First-principles data

Compound, Symmetry, Case, Theory, Remark, Result
Pb4HgCl8, C2/m, -, r2SCAN+rVV10, -, electric field gradient Vzz at Hg -7.49 ×10²¹ V/m²; ηQ(Hg) 0.60; absolute value of the nuclear quadrupole coupling constant of mercury 70.1 MHz; highest NQR transition frequency for Hg 37.1 MHz
trigonal Bi4GeTe7, #164, n-type conduction, HSE06 + spin-orbit coupling, -, largest ratio of power factor to scattering time at 300 K with a thermopower of at least 100 μV/K in magnitude 1.8 ×10¹⁰ W/(m K² s); largest ratio of power factor to scattering time at 600 K with a thermopower of at least 100 μV/K in magnitude 7.3 ×10¹⁰ W/(m K² s); largest ratio of power factor to scattering time at 900 K with a thermopower of at least 100 μV/K in magnitude 13 ×10¹⁰ W/(m K² s)
tetragonal Nb2CrIr9, #123, -, r2SCAN + spin-orbit coupling, -, MAE per unit volume 1.81 MJ/m³; magnetic anisotropy ΔE 2.0 meV per magnetic atom
trigonal LiBaPO4, #159, hole carriers, r2SCAN + spin-orbit coupling, -, (PF/τ)_max (900 K) 24 ×10¹⁰ W/(m K² s)
tetragonal Mn2Pt9Sb, #123, -, r2SCAN + spin-orbit coupling, -, MAE per unit volume -0.63 MJ/m³; magnetic anisotropy ΔE -0.37 meV per magnetic atom
Cs2KRhOF5, I4mm, -, r2SCAN meta-GGA, -, NV (300 K) 3.9e+20 per cm³; energy separation to the next valence band of the same spin 0.00 eV; energy separation between the spin-up and spin-down valence-band maxima 0.33 eV
orthorhombic VWCoIr, #47, -, r2SCAN meta-GGA, -, absolute value of the nuclear quadrupole coupling constant of iridium 121 MHz; highest NQR transition frequency for Ir 60.6 MHz
hexagonal Fe6GaGe, #187, -, r2SCAN + spin-orbit coupling, -, m_orb(Ga) for M ∥ c -0.002 μB; Ga orbital moment for magnetization along the a axis -0.002 μB
triclinic SrAg2InF8, #2, -, r2SCAN shifted to the HSE06 gap, -, refractive index extrapolated to infinite wavelength 2.69
orthorhombic BaAuPuS3, #63, -, r2SCAN meta-GGA, -, absolute value of the nuclear quadrupole coupling constant of gold 206 MHz; highest NQR transition frequency for Au 111 MHz
orthorhombic BiCr2SbO8, #65, -, r2SCAN + spin-orbit coupling, -, orbital moment of Cr with magnetisation in the [0.46 1 0] direction -0.028 μB
trigonal AgCuZnF6, #163, 300 K, r2SCAN meta-GGA, -, lattice contribution to the thermal conductivity 2.0 W/m·K; isotopically pure lattice thermal conductivity 2.0 W/m·K; κL at 100 nm grain size 1.8 W/m·K; lattice thermal diffusivity αL 0.72 mm²/s; constant-volume volumetric heat capacity ρc_v 2.82 MJ/(m³ K); specific-heat-weighted anharmonic phonon linewidth in percent of frequency 4.3
KBr2F8, C2/m, -, r2SCAN+rVV10 shifted to the HSE06 gap, -, coefficient of direct absorption for 589 nm light 30 per μm
Nb2Ni3Si Laves phase, -, -, r2SCAN + spin-orbit coupling, -, Nb orbital moment for magnetization along the a axis -0.005 μB
tetragonal Sc2Fe5ZnB2, #127, -, r2SCAN + spin-orbit coupling, -, MAE per unit volume 1.06 MJ/m³; magnetic anisotropy ΔE 0.16 meV per magnetic atom; μ₀H_a 3.3 T; magnetic hardness parameter √(K/(μ₀M_s²)) 1.42; theoretical maximum energy product 131 kJ/m³
hexagonal Ba2IrO6, #186, -, r2SCAN meta-GGA, -, D(EF) with spin-orbit interaction 0.47 per eV per atom
monoclinic Rb2LiNpCl6, #12, -, r2SCAN+rVV10, -, nearest-neighbour bond length d(Li–Cl) 2.55 Å; nearest-neighbour bond length d(Np–Cl) 2.72 Å; nearest-neighbour bond length d(Rb–Cl) 3.30 Å
Rh2PdPt, P4mm, -, r2SCAN meta-GGA, -, electric field gradient Vzz at Pt 1.75 ×10²¹ V/m²; ηQ(Pt) 0.00
hexagonal Cs6AlS4, #186, -, r2SCAN+rVV10, -, formation energy from the elements -1.3 eV per atom
monoclinic BaPd(PO4)2, #12, 300 K, r2SCAN meta-GGA, -, κ-weighted median phonon lifetime for transport along the most conductive direction 1.3 ps
Sb2Te(0001) on Bi2O3(010), -, -, r2SCAN+rVV10 with HSE06 band edges, this method failed a lab check: a barrier's change between two metals on one substrate, n-type barrier height 0.58 eV
BaAu2InS4, I222, -, r2SCAN+rVV10, -, electric field gradient Vzz at Au -28.6 ×10²¹ V/m²; ηQ(Au) 0.16
hexagonal CsTbS2, #194, n-type conduction, HSE06 hybrid DFT, -, absolute Seebeck coefficient S(T = 300 K) at doping level N = 1e+21 cm⁻³ -36 μV/K
LuBi3O6, R-3, "Bi on Lu's site, site 3a at 0 0 0", r2SCAN with HSE06 band edges, further charges may be stable, classical barrier for electron capture by multiphonon emission at a center of charge +2 0.17 eV; luminescence peak if a centre of charge +2 captures an electron radiatively 0.84 eV